Compound; Symmetry; Case; Theory; Remark; Result
Pb3SnS4; Pm; Bi substituting for Sn, 1 in 4; r²SCAN+rVV10; doubtful; substitution energy 0.7 eV
Sb3AsTe3; C2/m, #12; neutral As vacancy (VAs), 42-atom supercell, elemental reference states; r²SCAN+D3(BJ); -; formation energy 1.7 eV
RuPdGa2; Fm-3m; -; PBEsol+DMFT; -; "largest lasting moment of a d shell in the paramagnet 0.108 μB; largest instantaneous moment of a d shell 1.439 μB"
MgNi6As2P2; Amm2; -; DFT-r2SCAN; -; "density 7.103 g/cm³; mean distance to the nearest neighbour 2.310 Å; lattice constant a 3.484 Å; lattice constant b 6.680 Å; lattice constant c 11.82 Å; mean distance from As to its 6 nearest neighbours 2.402 Å"